DFT results

AgRhF6 (space group P21/c) | DFT (r2SCAN) | m*_DOS (electrons) 7.5 m₀ | effective density of states at the conduction band edge at 300 K 5.1e+20 per cm³ | ΔE to next CB (same spin) 0.00 eV | energy separation to the opposite-spin conduction band minimum 2.05 eV | hole effective mass 5.3 m₀ | mh* (DOS) 3.4 m₀
InAsO4·H2O (space group P-1) | DFT (r2SCAN) | m*_DOS (electrons) 0.38 m₀ | effective density of states at the conduction band edge at 300 K 5.9e+18 per cm³ | energy difference between the first and second conduction bands 2.58 eV | hole effective mass 4.4 m₀ | mh* (DOS) 5.1 m₀ | valence band effective density of states Nv at 300 K 2.9e+20 per cm³
orthorhombic In₂NpCl₃F₃ (space group Amm2, #38) | DFT (r2SCAN) | m*_DOS (electrons) 22 m₀ | effective density of states at the conduction band edge at 300 K 2.5e+21 per cm³ | ΔE to next CB (same spin) 0.00 eV | energy separation to the opposite-spin conduction band minimum 0.97 eV | hole effective mass 0.71 m₀ | in-plane effective mass of holes 0.64 m₀
Mg2(PO4)(OH) (space group Pnma) | DFT (r2SCAN) | m*_DOS (electrons) 0.48 m₀ | effective density of states at the conduction band edge at 300 K 8.4e+18 per cm³ | energy difference between the first and second conduction bands 2.00 eV | hole effective mass 11 m₀ | mh* (DOS) 15 m₀ | valence band effective density of states Nv at 300 K 1.4e+21 per cm³
chalcopyrite BeSiAs2 (space group I-42d) | DFT (r2SCAN) | m*_DOS (electrons) 1.0 m₀ | effective density of states at the conduction band edge at 300 K 2.6e+19 per cm³ | energy difference between the first and second conduction bands 0.00 eV | hole effective mass 0.36 m₀ | mh* (DOS) 1.1 m₀ | valence band effective density of states Nv at 300 K 2.7e+19 per cm³
AgMn(SeO4)2 (space group P-1) | DFT (r2SCAN) | m*_DOS (electrons) 9.8 m₀ | effective density of states at the conduction band edge at 300 K 7.7e+20 per cm³ | ΔE to next CB (same spin) 1.08 eV | hole effective mass 5.6 m₀ | mh* (DOS) 6.1 m₀ | valence band effective density of states Nv at 300 K 3.8e+20 per cm³
monoclinic Cs₂NaVF₆ (space group C2/m, #12) | r²SCAN+U | m*_DOS (electrons) 18 m₀ | effective density of states at the conduction band edge at 300 K 1.9e+21 per cm³ | ΔE to next CB (same spin) 0.07 eV | energy separation to the opposite-spin conduction band minimum 1.25 eV | mh* (DOS) 21 m₀ | valence band effective density of states Nv at 300 K 2.4e+21 per cm³
rhombohedral VWF₆ (space group R-3, #148) | r²SCAN+U | m*_DOS (electrons) 3.0 m₀ | effective density of states at the conduction band edge at 300 K 1.3e+20 per cm³ | ΔE to next CB (same spin) 3.04 eV | energy separation to the opposite-spin conduction band minimum 1.81 eV | hole effective mass 12 m₀ | mh* (DOS) 20 m₀
rhombohedral Rb₃Tl₃SnO₈ (space group R-3m, #166) | DFT (r2SCAN) | m*_DOS (electrons) 0.34 m₀ | effective density of states at the conduction band edge at 300 K 4.9e+18 per cm³ | energy difference between the first and second conduction bands 2.29 eV | hole effective mass 2.2 m₀ | mh* (DOS) 2.4 m₀ | valence band effective density of states Nv at 300 K 9.1e+19 per cm³
trigonal ordered LiBa₀.₅Ca₀.₅As (space group P-3m1, #164) | DFT (r2SCAN) | m*_DOS (electrons) 1.4 m₀ | effective density of states at the conduction band edge at 300 K 4.2e+19 per cm³ | energy difference between the first and second conduction bands 1.26 eV | hole effective mass 0.30 m₀ | mh* (DOS) 0.36 m₀ | valence band effective density of states Nv at 300 K 5.4e+18 per cm³
rhombohedral La₆PuO₁₂ (space group R-3, #148) | DFT (r2SCAN) | m*_DOS (electrons) 16 m₀ | effective density of states at the conduction band edge at 300 K 1.7e+21 per cm³ | ΔE to next CB (same spin) 0.01 eV | energy separation to the opposite-spin conduction band minimum 0.60 eV | hole effective mass 30 m₀ | mh* (DOS) 9.4 m₀
CsRbBe2As2 (space group Cm) | r²SCAN+rVV10 | m*_DOS (electrons) 3.4 m₀ | effective density of states at the conduction band edge at 300 K 1.6e+20 per cm³ | energy difference between the first and second conduction bands 0.13 eV | hole effective mass 0.44 m₀ | mh* (DOS) 3.8 m₀ | valence band effective density of states Nv at 300 K 1.9e+20 per cm³